Simulation summary

Task: estimate the r2SCAN+rVV10 result for tetragonal AuY$_{5}$Te$_{4}$ in I4/m, No. 87.
Answer: cell volume per atom 28.6 Å³/atom

Q: What does HSE06 hybrid DFT give for monoclinic NbLa$_{2}$KO$_{6}$ in P2$_{1}$/c, No. 14?
A: The calculated energy band gap is 5.25 eV.

In the lab, Ti3GeC2 (P63/mmc) shows a density of 5.6 g/cm³ (312 MAX phase).
Q: What does r2SCAN meta-GGA give for hexagonal Ti$_{3}$GeC$_{2}$ in P6$_{3}$/mmc, No. 194?
A: The theoretical density is 5.42 g/cm³, the energy relative to the most stable decomposition products is -9 meV atom⁻¹, the cohesive energy (E$_{coh}$) is 6.48 eV/atom and the total DOS at the Fermi energy is 0.33 per eV per atom.

Task: estimate the r2SCAN meta-GGA result for cubic Ti$_{2}$C.
Answer: theoretical density 4.46 g/cm³, energy relative to the most stable decomposition products 5 meV atom⁻¹, cohesive energy (E$_{coh}$) 6.40 eV/atom and total DOS at the Fermi energy 0.38 per eV per atom

Q: What does Boltzmann equation in r2SCAN, with Al's mass set to 7 give for monoclinic AlSc$_{2}$N in C2/c, No. 15 (temperature: 300, mass of: Al, mass: 7.0) (remark: without scattering by electrons; metallic, and in good metals electrons carry most of the heat; the lattice part leaves out scattering by electrons, so may be too high)?
A: The κ$_{L}$ along b at 300 K (r2SCAN, phonon BTE, modified mass for one element) is 11.54 W/m-K and the lattice thermal conductivity along the c axis at 300 K (BTE, r2SCAN, one element's mass modified) is 6.90 W/m-K.

Q: What does r2SCAN meta-GGA give for orthorhombic Al$_{5}$Ag$_{5}$Sr$_{2}$ in Pmmm, No. 47?
A: The rigidity modulus is 44 GPa and the Young's modulus E is 109 GPa.

Q: What does r2SCAN meta-GGA give for the (311) surface of cubic AuSb in Fm$\bar{3}$m, No. 225?
A: The E$_{surf}$ is 0.58 J/m².

Task: estimate the r2SCAN meta-GGA result for orthorhombic InNb$_{6}$C$_{4}$ in Cmcm, No. 63.
Answer: intrinsic resistivity at 300 K 54.2 μΩ·cm

Q: What does r2SCAN meta-GGA give for schafarzikite-type CoSb$_{2}$O$_{4}$?
A: The theoretical density is 5.65 g/cm³, the energy relative to the most stable decomposition products is 12 meV atom⁻¹ and the cohesive energy (E$_{coh}$) is 4.37 eV/atom.

Q: What does r2SCAN meta-GGA give for trigonal PdSrTeO$_{6}$ in P312, No. 149?
A: The magnetic moment is 0.00 μ_B/atom.

Q: What does Boltzmann equation in r2SCAN give for tetragonal ZnBaAsF in P4/nmm, No. 129?
A: The lattice thermal conductivity anisotropy ratio κ$_{max}$/κ$_{min}$ at 300 K (BTE, r2SCAN) is 1.46, the lattice thermal conductivity along the least conductive direction at 300 K (BTE, r2SCAN) is 3.16 W/m-K, the mean fractional phonon linewidth ⟨Γ/ω⟩ at T = 300 K from r²SCAN is 2.3 % and the orientation-averaged phonon thermal conductivity at 300 K from r²SCAN Boltzmann transport calculations is 4.13 W/m-K.

Q: What does r2SCAN meta-GGA give for the (001) surface of orthorhombic WHfSi in Pnma, No. 62?
A: The work function φ is 4.35 eV.

Task: estimate the r2SCAN meta-GGA result for orthorhombic RuNiNp in Imma, No. 74.
Answer: formation enthalpy -0.28 eV/atom

Task: estimate the r2SCAN+rVV10 result for NaPH2 in C2/c.
Answer: cell volume per atom 14.6 Å³/atom

Q: What does r2SCAN+rVV10 give for orthorhombic ordered Hg$_{0.5}$Cd$_{0.5}$Te$_{0.5}$S$_{0.5}$ in I2$_{1}$2$_{1}$2$_{1}$, No. 24?
A: The rigidity modulus is 14 GPa and the Young's modulus E is 39 GPa.

Task: estimate the r2SCAN+rVV10 result for monoclinic Bi$_{3}$TeSe$_{6}$ in P2$_{1}$/m, No. 11.
Answer: formation enthalpy -0.26 eV/atom